Simulation summary

| Compound | Symmetry | Case | Theory | Density of states within about 0.4 eV of the Fermi level [states/eV per atom] |
|---|---|---|---|---|
| orthorhombic Au4In3Sb | Pmm2 | - | r2SCAN+SOC | 0.337 |
| orthorhombic LaCuNiGe2 | Cmme | Si on the Ge site (Si_Ge) (5-fold site), substituted fraction x = 1/12 | PBEsol | 0.448 |
| orthorhombic La2Rh5B4 | Fmmm | Co on the Rh site (Co_Rh) (site 1 of 3), substituted fraction x = 1/15 | r2SCAN+rVV10 | 0.337 |
| hexagonal Zr5Sb4 | P6_3/mcm | P on the Sb site (P_Sb) (8-fold site), substituted fraction x = 1/16 | PBEsol | 0.567 |